Simulation summary

compound; functional; separation between the metal and substrate slabs [Å]
LaAlO₃(10−10) (rhombohedral perovskite structure)/Pt(001) interface; r2SCAN+rVV10; 1.86
Y₂O₃(110) (bixbyite structure)/Ta(110) interface; r2SCAN+rVV10; 2.26
Ir(001) on HfO2(110) (polar orthorhombic hafnia structure); r2SCAN+rVV10; 2.07
Ti(0001) on ThO2(111) (fluorite structure); r2SCAN+rVV10; 1.24
TiO₂(110) (rutile structure)/Ta(110) interface; r2SCAN+rVV10; 1.32
SrHfO₃(001) (orthorhombic perovskite structure)/Re(0001) interface; r2SCAN+rVV10; 1.62
HfO₂(−111) (baddeleyite structure)/Cr(110) interface; r2SCAN+rVV10; 1.36
ZnO(10−10) (wurtzite structure)/Ni(001) interface; r2SCAN+rVV10; 1.85
Hf(0001) on YF3(010) (β-YF3 structure); r2SCAN+rVV10; 1.33
LiTaO₃(10−10) (lithium niobate structure)/Mo(110) interface; r2SCAN+rVV10; 1.55
SnO₂(100) (rutile structure)/Cu(111) interface; r2SCAN+rVV10; 1.63
Zr-terminated CaZrO₃(010) (orthorhombic perovskite structure)/Ta(110) interface; r2SCAN+rVV10; 2.08